Calculated properties

a-InGaZnO₄ with OH coverage of 6.9 nm⁻², surface Zn atom (bonded to 4 O; 2.6 Å below the adsorbate-free surface's top heavy atom; one of 2 alike) beside reacted SiMe3Cl (split into C3H9Si (on O) and Cl (on In)), 0.86 nm⁻² coverage | r2SCAN ΔSCF on r2SCAN+rVV10 geometries (remark: its lab check passed, but had no case like this; one small patch, and a learned potential made the glass; the surface is metastable, as it has a lower form; its calibration, in a metal, may not carry over; other products may be lower) | Zn 2p3/2 core ionization energy (relative to the vacuum level of the surface with no adsorbate, calibrated using one experimental peak): 1026.12 eV